Crystal, System, Method, Remark, Result
Mo(110) with a terrace F density of 3.6 per nm², "etch step *MoF + *F → MoF2(g) (the Mo is an adatom, and takes F from the terrace), 1.12 nm² cell", transition-state theory on rev-vdW-DF2//r2SCAN+rVV10, not checked against measurements; a higher saddle may lie on the way; the products lie above the transition state, log10 of the first-order rate constant k (s⁻¹) for crossing the barrier at 25 °C 0.1; log10 of the first-order rate constant k (s⁻¹) for crossing the barrier at 250 °C 5.3; log10 of the first-order rate constant k (s⁻¹) for crossing the barrier at 600 °C 8.1
"amorphous mixed oxide of indium, gallium and zinc in the atomic proportions 1:1:2", "Zn atom (bonded to 4 O; 2.88 Å from the defect) at interstitial H (charge -1; as a hydroxyl; nearest metals Zn at 2.5 Å, In at 2.6 Å, Zn at 2.6 Å, Zn at 2.9 Å and Zn at 3.0 Å)", DFT-r2SCAN, "not checked against measurements; a learned potential made the glass; it may ionize in a larger cell; metals trap two of the electrons, and in HSE06 such forms are almost never as stable as charge +1; includes a lasting rearrangement of the glass; without the cell's charged background, about 0.2 eV higher per unit of positive charge; with the core hole its sign may differ", initial-state Zn 1s core-level binding energy shift relative to the Zn average in the defect-free film 0.54 eV; defect-induced initial-state shift in the Zn 1s binding energy of the same atom 0.33 eV
β-Si3N4(0001) with 6.0 NH2 and 6.0 NH per nm², "band of the symmetric N-H stretch of weakly hydrogen-bonded NH2 bonded to Si (2 modes per cell) at the reacting site before the step N-H* + SiMe2(NMe2)2 → N-SiMe(NMe2)2* + CH4, 1.5 nm² cell", DFT-PBEsol, not checked against measurements, infrared intensity per cell for polarization perpendicular to the surface 3.9 km/mol
formation of the PH3⁺/W(CO)2⁻ ion pair in electron collisions with free W(CO)2(PH3) molecules, -, B2GP-PLYP-D3(BJ)//ωB97X-D3(BJ), not checked against measurements, 0 K thermochemical limit for the reaction 10.37 eV